Computed values

CaMgAsO4F (space group C2/c) (at 8 GPa) was studied in HSE06 hybrid DFT, where its computed smallest direct gap equals 6.734 eV. Within PET-MAD-S 1.6 (machine-learned potential), AlB3As4 (space group R3m) (at 10 GPa) is found to have a volume of 14.6 Å³ per atom. Within DFT (PBEsol), Hf4CuGeN2 (space group P-6m2) is found to have a density of states within about 0.2 eV of the Fermi level of 0.361 states/eV per atom, a shear modulus (Hill average) of 83.82 GPa, a Young's modulus (Hill average) of 217.1 GPa, an elastic constant C11 of 286.3 GPa, an elastic constant C12 of 118.4 GPa and an elastic constant C13 of 124.2 GPa. TiNbMoPt (space group F-43m) was studied in DFT (PBEsol) (remark: without LO-TO splitting), where its highest zone-center phonon equals 228 cm⁻¹. Within GAM, CuBSe2 (space group C2/m) is found to have a volume of 20.9 Å³ per atom. Within DFT (PBEsol), Y6Al5InO18 (space group Cm) is found to have a static dielectric constant of 12.2. CaPb3F8 (space group Pm-3m) was studied in HSE06 hybrid DFT, where its density equals 6.800 g/cm³, its mean distance to the nearest neighbour equals 2.463 Å, its lattice constant a equals 5.835 Å, its mean distance from Ca to its 8 nearest neighbours equals 2.431 Å and its mean distance from Pb to its 8 nearest neighbours equals 2.560 Å. PtNiAl2 (space group Cm) was studied in HSE06 hybrid DFT (remark: doubtful: it includes the strain energy of another functional's geometry), where its formation energy equals -0.89 eV per atom. Pb4SSeTe2 (space group Pm) was studied in HSE06 hybrid DFT, where its computed band gap equals 0.77 eV. InSbTe3 (space group R3m) (+4.5% shear, axes [1-100] and [0001]) was studied in HSE06+D3(BJ), where its computed band gap equals 0.20 eV. Within DFT-LDA, CoIrGe2 (space group Pmn21) (remark: doubtful: it includes the strain energy of another functional's geometry) is found to have an energy of mixing from CoGe and IrGe in the Pnma structure of 21.06 meV/atom. V2Nb3N5 (space group P-6m2) was studied in DFT-LDA (remark: doubtful: it includes the strain energy of another functional's geometry), where its formation energy equals -1.52 eV per atom. Within r2SCAN meta-GGA, Cd6ZnS7 (space group R3m) is found to have a lowest optical phonon at the zone centre (negative if imaginary) of 22.84 cm⁻¹. Within rSCAN, V2Pd (space group Fd-3m) (remark: doubtful: it includes the strain energy of another functional's geometry) is found to have an energy relative to the P4/nmm structure of 145.6 meV/atom. AuCrS2 (space group R-3m) was studied in PBEsol+SOC, where its largest spin moment on one atom equals 2.854 μB and its largest orbital moment on one atom, in size equals 0.027 μB. Within HSE06 hybrid DFT, KZnAs (space group P-6m2) is found to have a computed smallest direct gap of 1.091 eV. Within OFR2, CsBrCl2 (space group R-3m) is found to have a volume of 31.6 Å³ per atom. Within HSE06 hybrid DFT, PtZnIn (space group F-43m) (remark: without LO-TO splitting) is found to have a highest zone-center phonon of 154 cm⁻¹. Within SCAN, Ir2SbAsSe2 (space group P21) (remark: doubtful: it includes the strain energy of another functional's geometry) is found to have a formation energy of -0.53 eV per atom. Within DFT (PBEsol), Cs2ZnH4 (space group I4/mmm) is found to have a formation energy of -0.16 eV per atom. Within SevenNet-0 (machine-learned potential), La6As3P (space group Cm) is found to have a volume of 32.6 Å³ per atom. ScNiZn4 (space group P-6m2) was studied in r2SCAN meta-GGA, where its resistivity times mean free path, ρλ (along c) equals 10.84 10⁻¹⁶ Ω m². Ga5PSb4 (space group R3m) was studied in HSE06 hybrid DFT (remark: doubtful: it includes the strain energy of another functional's geometry), where its formation energy equals -0.25 eV per atom. TiSnPtS6 (space group R3) (+2.4% biaxial strain parallel to (0001), zero out-of-plane strain) was studied in rVV10 (remark: doubtful: the cells may differ in a second way, such as a distortion that only some of them made, so their differences needn't come from the stated change; without LO-TO splitting), where its highest zone-center phonon equals 308 cm⁻¹. RbNa2Sc3Te6 (space group Cm) was studied in DFT-LDA, where its hole mass (harmonic mean over directions) equals 0.262 m_e. Within PET-OMat-S (machine-learned potential), rock-salt stannous selenide (under uniaxial strain of -4.5% in the [111] direction) is found to have a lowest optical phonon at the zone centre (negative if imaginary) of -41.40 cm⁻¹. Within GAM, LuCoH6 (space group R-3m) is found to have a bulk modulus of 73 GPa. CuAl2AsTe2 (space group I-4m2) was studied in DFT-LDA, where its elastic Debye temperature equals 280.3 K. Within SevenNet-l3i5 (machine-learned potential), Cd2BeS2Te (space group I-4m2) is found to have a lowest optical phonon at the zone centre (negative if imaginary) of 27.91 cm⁻¹. OsPt4 (space group I4/m) was studied in SevenNet-l3i5 (machine-learned potential), where its bulk modulus equals 299 GPa. Within DFT-LDA, barium aluminum sulfide (space group I422) is found to have a hole mass (harmonic mean over directions) of 1.630 m_e. Within DFT (PBEsol), RhPt3 (space group P4/mmm) is found to have a density of 19.51 g/cm³, a mean distance to the nearest neighbour of 2.715 Å, a lattice constant a of 2.745 Å, a lattice constant c of 7.773 Å and a mean distance from the Rh site to its 12 nearest neighbours of 2.718 Å.